{"compound": "orthorhombic NbWSSe₃", "space_group": "Pmn2₁", "system": "free-standing 2D crystal, 1-layer-thick film", "method": "r2SCAN+D3(BJ)", "formation energy per atom [eV atom⁻¹]": -0.78}
{"compound": "orthorhombic YNiAl₃", "space_group": "Pnma", "system": "(001) slab, 10.6-Å-thick slab", "method": "HSE06 hybrid DFT", "density of states N(E) averaged over approximately EF ± 0.2 eV [states/eV per atom]": 0.370}
{"compound": "rhombohedral MgZn₄S₃Te₂", "space_group": "R3m", "system": "B dopant on a Zn site (site 4 of 4), 6.25% B doping", "method": "r2SCAN meta-GGA", "calculated widest DOS gap near the Fermi level EF [eV]": 0.885, "calculated energy gap between occupied and unoccupied states [eV]": 0.000}
{"compound": "monoclinic RbAg₃Se₂", "space_group": "C2/m", "system": "neutral Se interstitial (Seᵢ), 36-atom cell, chemical potentials of the pure elements", "method": "DFT (PBEsol)", "formation energy [eV]": 1.26}
{"compound": "ilmenite ZnSnO₃", "system": "(101̄1) slab, 17.5-Å-thick slab", "method": "HSE06 hybrid DFT", "electron affinity (EA) [eV]": 4.86}
{"compound": "tetragonal MgIn₁₂Sn₃", "space_group": "P4/mmm", "system": "neutral In vacancy (V_In) (site 2 of 5), periodic cell with 32 atoms", "method": "r2SCAN meta-GGA", "density of states N(E) averaged over approximately EF ± 0.4 eV [states/eV per atom]": 0.437}
{"compound": "TiMnCu4Ga2", "space_group": "P4/mmm", "method": "DFT (PBEsol)", "density of states N(E) averaged over approximately EF ± 0.4 eV [states/eV per atom]": 0.386, "electron spin polarization in an energy window around EF [%]": 6.30, "largest atomic spin magnetic moment [μB]": 3.505}
{"compound": "orthorhombic BaEu₂NiO₅", "space_group": "Immm", "system": "(100) slab, 5.7-Å-thick slab", "method": "DFT (PBEsol)", "density of states N(E) averaged over approximately EF ± 0.2 eV [states/eV per atom]": 1.560, "electron spin polarization in an energy window around EF [%]": 99.99, "largest atomic spin magnetic moment [μB]": 6.334}
{"compound": "orthorhombic MgTeMoO₆", "space_group": "P2₁2₁2", "system": "free-standing 2D crystal, N = 2 layers", "method": "r2SCAN+rVV10", "remark": "doubtful", "hole effective mass (harmonic mean over directions) [m_e]": 3.033}
{"compound": "cubic FeIrMnGa", "space_group": "F4̄3m", "method": "DFT (PBEsol)", "mean atomic volume [Å^3/atom]": 12.9}
{"compound": "hexagonal In₂AlAs₃", "space_group": "P6₃mc", "system": "neutral In interstitial (Inᵢ), 36-atom cell, chemical potentials of the pure elements", "method": "DFT (PBEsol)", "remark": "doubtful", "formation energy [eV]": 2.18}
{"compound": "trigonal CoNiCuAl₂", "space_group": "P3m1", "system": "Pt atom occupying a Cu lattice site (Pt_Cu), 1 of 6 replaced", "method": "SCAN", "remark": "doubtful: it includes the strain energy of another functional's geometry", "energy of substitution [eV]": -1.36}
{"compound": "Fe4ZnGa", "space_group": "C2/m", "system": "(100) surface, 14.0 Å film", "method": "HSE06 hybrid DFT", "magnetization M [μB per atom]": 1.80}
{"compound": "Ti2Ni", "space_group": "Fd-3m", "system": "Ir substituting for Ni, 1 in 8", "method": "SCAN", "density of states N(E) averaged over approximately EF ± 0.4 eV [states/eV per atom]": 1.190}
{"compound": "trigonal YIr₂O₆", "space_group": "P3̄1m", "system": "(112̄0) slab, 7.8-Å-thick slab", "method": "DFT (PBEsol)", "remark": "not the ground state; doubtful: the cells may differ in a second way, such as a distortion that only some of them made, so their differences needn't come from the stated change", "magnetization M [μB per atom]": 0.03}
{"compound": "monoclinic LaAlTe₂", "space_group": "Pm", "system": "Bi atom occupying a Te lattice site (Bi_Te) (next to 1 Al), 1 of 12 replaced", "method": "SG4", "calculated widest DOS gap near the Fermi level EF [eV]": 0.232, "calculated energy gap between occupied and unoccupied states [eV]": 0.000}